Computed values

When monoclinic F5OPb2 [#12] is calculated with PBE, the mean electron effective mass is 0.46 electron masses.

We ran r2SCAN on tetragonal LaMgO4Y [#107] and found that its mean electron effective mass is 0.54 electron masses.